Computed values

| crystal | space group | functional | remark | result |
|---|---|---|---|---|
| As2 Ge1 La4 S1 | P2/m, monoclinic | r2SCAN+rVV10 | - | states at the Fermi level 0.13 per eV per atom |
| O8 Pa1 Rb1 V2 | P3̄m1, trigonal | hybrid DFT (HSE06) | - | calculated band gap 4.7 eV |
| Na1 Nd1 P2 S6 | P1̄, triclinic | DFT (r2SCAN) | - | electron density of states mass 1.4 m_e; effective density of conduction states at 300 K 3.9e+19 per cm³; distance to the next conduction band 0.31 eV; hole mass 2.3 m_e; hole density of states mass 4.7 m_e; effective density of valence states at 300 K 2.5e+20 per cm³ |
| Cl4 K1 Sc1 | Pbcn, orthorhombic | r2SCAN+rVV10 | - | formation energy -2.5 eV per atom |
| N2 O1 Ti2 | P1, triclinic | r2SCAN shifted to the HSE06 gap | - | calculated onset above band gap 0.46 eV; onset of direct absorption at 10 per μm 2.92 eV; direct absorption at 589 nm 0.10 per μm; efficiency of an ideal solar cell 0.5 μm thick by direct absorption 12.4 % |
| F6 Li2 Ni1 Tl2 | R3̄m, rhombohedral | r2SCAN+U | - | electron mass (in the ab plane) 0.75 m_e; electron mass (along c) 0.60 m_e |
| Al6 Pt1 Si4 Tb2 | R3̄m, rhombohedral | DFT (r2SCAN) | - | unscreened plasma energy of free electrons 3.99 eV; least unscreened plasma energy over polarisations 2.04 eV; lowest plasmon 16.09 eV; sunlight absorbed by an opaque piece 48 %; daylight through a 10 nm film 23 %; width of hyperbolic range 0.07 eV |
| Al3 Hf1 Pt2 | Pmc2₁, orthorhombic | DFT (r2SCAN) | - | reflectance (450 nm) 56 %; reflectance (550 nm) 59 %; reflectance (633 nm) 57 %; reflectance (650 nm) 57 % |
| Cs2AgGaF6 | Fm-3m | DFT (r2SCAN) | - | distance to the next valence band 0.00 eV |
| CaMgZn2Ga2 | P-3m1 | DFT (r2SCAN) | - | interband ε2 (0.5 eV) 51; interband ε2 (0.75 eV) 29; interband ε2 (1 eV) 23; interband ε2 (1.25 eV) 27; interband ε2 (1.5 eV) 20; interband ε2 (2 eV) 26 |
| F1 S1 Sr1 | Cmce, orthorhombic | DFT (r2SCAN) | - | elastic constant (C11) 92.9 GPa; elastic constant (C12) 39.4 GPa; elastic constant (C13) 39.3 GPa; elastic constant (C22) 98.8 GPa; elastic constant (C23) 50.4 GPa; elastic constant (C33) 99.4 GPa |
| TbAg(C₂O₄)(SO₄)·H₂O | C2/m, monoclinic | GW (G₀W₀@r2SCAN) | 4f levels left out | calculated band gap 5.9 eV |
| Ba4 Si1 Zn3 | Pmm2, orthorhombic | DFT (r2SCAN) | - | nearest neighbours (Zn–Zn) 2.47 Å; nearest neighbours (Zn–Si) 2.48 Å; nearest neighbours (Ba–Si) 3.38 Å; nearest neighbours (Ba–Zn) 3.38 Å |
| F12 Li3 Tl1 Zn4 | Im3̄, cubic | DFT (r2SCAN) | - | mean electron effective mass 2.80 electron masses |
| NbS2BrCl | P-1 | r2SCAN+rVV10 | - | elastic constant (C44) 9.6 GPa; elastic constant (C55) 3.7 GPa; elastic constant (C66) 30.7 GPa; elastic constant (C14) 0.3 GPa; elastic constant (C15) 2.7 GPa; elastic constant (C16) 6.4 GPa |
| Ce2 S5 Sn1 | Pbam, orthorhombic | DFT (r2SCAN) | - | electrons per atom (filled shells, S 3p) 4.6; band centre from the Fermi level (filled shells, S 3p) -3.23 eV |
| B4 C4 Ta7 | Immm, orthorhombic | DFT (r2SCAN) | - | mean interband ε2 from 800 to 2500 nm 29 |
| Al6 Au1 Ba2 Si4 | R3̄m, rhombohedral | DFT (r2SCAN) | - | electrons per atom (filled shells, Si 3p) 3.5; band centre from the Fermi level (filled shells, Si 3p) -2.51 eV |
| Ag1 Au4 Y1 | P6/mmm, hexagonal | DFT (r2SCAN) | - | calculated band gap 0.0 eV |
| Ag1 La5 Zn2 | Ibam, orthorhombic | DFT (r2SCAN) | - | electrons per atom (filled shells, La 5d) 2.4; band centre from the Fermi level (filled shells, La 5d) -1.16 eV; electrons per atom (filled shells, La 4f) 0.1; band centre from the Fermi level (filled shells, La 4f) -0.84 eV; electrons per atom (filled shells, Ag 4d) 9.7; band centre from the Fermi level (filled shells, Ag 4d) -5.11 eV |
| Cr1 Na3 S8 V3 | R3m, rhombohedral | DFT (r2SCAN) | - | field gradient Vzz (Na) -0.51 ×10²¹ V/m²; field gradient's asymmetry (Na) 0.56; quadrupole coupling size (Na) 1.28 MHz; highest NQR line (Na) 0.671 MHz; field gradient Vzz (Cr) -0.25 ×10²¹ V/m²; field gradient's asymmetry (Cr) 0.01 |
| C₁₂H₁₆Cu₂N₈ | Fdd2, orthorhombic | r2SCAN+rVV10 | - | formation energy 0.0 eV per atom |
| Hf1 W4 Zr1 | F4̄3m, cubic | DFT (r2SCAN) | - | permittivity at 633 nm (ε1) 9.5; permittivity at 633 nm (ε2) 32 |
| Au2 Sb1 Te1 | R3̄m, rhombohedral | DFT (r2SCAN) | - | unscreened plasma energy of free electrons 8.26 eV; least unscreened plasma energy over polarisations 8.12 eV; lowest plasmon 7.39 eV; plasmonic quality −ε1/ε2 at 633 nm 1.2; sunlight absorbed by an opaque piece 20 %; daylight through a 10 nm film 23 % |
| Co1 Ge1 O6 Te1 | P3̄1c, trigonal | r2SCAN+U | - | quadrupole coupling size (O) 7.34 MHz; highest NQR line (O) 2.06 MHz |
| cubic Rb₂SnBr₆ | - | r2SCAN+rVV10 | - | energy above hull 0.0 meV/atom; cohesive energy 2.96 eV/atom; density 4.30 g/cm³; formation energy with spin-orbit coupling -1.395 eV/atom |
| C14H13NO6 | P-1 | r2SCAN+rVV10 | - | electron density of states mass 15 m_e; effective density of conduction states at 300 K 1.4e+21 per cm³; distance to the next conduction band 0.01 eV; hole mass 41 m_e; hole density of states mass 17 m_e; effective density of valence states at 300 K 1.8e+21 per cm³ |
| La3 Pd2 Sn3 | Cmcm, orthorhombic | DFT (r2SCAN) | - | interband ε2 (0.5 eV) 37; interband ε2 (0.75 eV) 30; interband ε2 (1 eV) 25; interband ε2 (1.25 eV) 22; interband ε2 (1.5 eV) 19; interband ε2 (2 eV) 18 |
| Ba4PaIr3O12 | R-3m | r2SCAN with spin–orbit coupling | - | valence spin splitting 0.00 meV; valence spin splitting coefficient α 0.00 eV Å; conduction spin splitting 0.00 meV; conduction spin splitting coefficient α 0.00 eV Å |
| CaSe2O5 | Pbcn | DFT (r2SCAN) | - | gap slope with pressure 13.5 meV/GPa; calculated gap slope with log volume -0.61 eV; calculated least direct gap slope with log volume -0.61 eV; hydrostatic bulk modulus 45.2 GPa |
| Al10 Cu2 La1 | Fmmm, orthorhombic | DFT (r2SCAN) | - | electrons per atom (filled shells, Al 3p) 2.1; band centre from the Fermi level (filled shells, Al 3p) -4.18 eV |
| NpPu2As2N2 | C2/m | hybrid DFT (HSE06) | - | calculated gap of one spin 1.43 eV |